| Compound | Space group | Functional | Energy by which the lowest direct gap exceeds the band gap with the DD-r2SCANH functional [eV] |
|---|---|---|---|
| Ca4Nb2O9 | P-3c1 | DD-r²SCANH with spin-orbit coupling | 0.03 |
| ZnBeO2 | I-42d | DD-r²SCANH with spin-orbit coupling | 0.00 |
| trigonal BaCu2SnS4 | P3_121, No. 152 | DD-r²SCANH with spin-orbit coupling | 0.01 |
| tetragonal Cd3BeS4 | I-42m, No. 121 | DD-r²SCANH with spin-orbit coupling | 0.00 |